Calculated properties

HfZrO4 in P21, No. 4, substitutional Ta impurity at the Zr site, an ordered alloy
functional: DFT-HSE06
remark: this method missed its lab check
lowest stable charge: -3 e

monoclinic GaAl7N8 in Cm, No. 8, Pd interstitial, an ordered alloy
functional: r2SCAN with HSE06 band edges
remark: a lower state may be missing
lowest stable charge: -2 e

normal spinel MgAl2O4, substitutional Sr impurity at the Mg site
functional: DFT-HSE06
lowest stable charge: 0.00 e

tetragonal perovskite BaTiO3, substitutional Rh impurity at the Ba site
functional: DFT-HSE06
remark: the perfect host is probably unstable at 0 K
lowest stable charge: -1 e

wurtzite CdSe in P63mc, Nb on Cd's site
functional: r2SCAN+rVV10 with HSE06 band edges
remark: a further charge may be stable
lowest stable charge: 0.00 e

cubic Al4Sb3As in P-43m, No. 215, Mg interstitial, an ordered alloy
functional: r2SCAN+rVV10 with HSE06 band edges
remark: a further charge may be stable; a lower state may be missing; the guest may have taken a host atom's site
lowest stable charge: 0.00 e

zinc blende ZnS, Ru interstitial
functional: DFT-HSE06
remark: a lower state may be missing; a charge may not be stable; this method missed its lab check
lowest stable charge: -1 e

3R-MoS2, substitutional Ag impurity at the Mo site
functional: DD-RSH-CAM
remark: a lower state may be missing
lowest stable charge: -2 e

cubic Mg3CdTe4 in P-43m, No. 215, substitutional Sn impurity at the Te site, an ordered alloy
functional: r2SCAN+rVV10 with HSE06 band edges
remark: a further charge may be stable; a charge may not be stable
lowest stable charge: -2 e

α-Ga2O3 in R-3c, No. 167, Ar interstitial
functional: r2SCAN with HSE06 band edges
remark: the carriers may be the host's own; a lower state may be missing
lowest stable charge: 0.00 e

monoclinic Al7BN8 in Cm, No. 8, substitutional Bi impurity at the Al site, an ordered alloy, on the 4b site with 4 N neighbours at a mean 1.88 Å
functional: r2SCAN with HSE06 band edges
remark: the carriers may be the host's own; a charge may not be stable
lowest stable charge: -2 e

YAG (Y3Al5O12) in Ia-3d, No. 230, substitutional P impurity at the Y site
functional: DFT-HSE06
lowest stable charge: -2 e

Aurivillius-phase SrBi2Ta2O9 in Cmc21, No. 36, Co interstitial
functional: r2SCAN with HSE06 band edges
remark: a lower state may be missing; a charge may not be stable; a further charge may be stable
lowest stable charge: -1 e

Te-I, Fe interstitial
functional: DFT-HSE06
remark: a lower state may be missing; a further charge may be stable; this method missed its lab check
lowest stable charge: 0.00 e

α-BeO, substitutional Se impurity at the O site
functional: DD-RSH-CAM
remark: a further charge may be stable; the carriers may be the host's own
lowest stable charge: -2 e

triclinic Ge4Se3S in P-1, No. 2, Pd interstitial, an ordered alloy
functional: DFT-HSE06
remark: a lower state may be missing; a further charge may be stable; this method missed its lab check
lowest stable charge: 0.00 e

MgZnSe2 in P-4m2, interstitial Cl, an ordered alloy
functional: DFT-HSE06
remark: a lower state may be missing; a further charge may be stable; this method missed its lab check
lowest stable charge: -1 e

AlSb in F-43m, Bi on Al's site
functional: r2SCAN+rVV10 with HSE06 band edges
lowest stable charge: 0.00 e

cubic Ga7AlAs8 in F-43m, No. 216, substitutional Ir impurity at the Ga site, an ordered alloy, on the 4a site with 4 As neighbours at a mean 2.46 Å
functional: DFT-HSE06
lowest stable charge: -1 e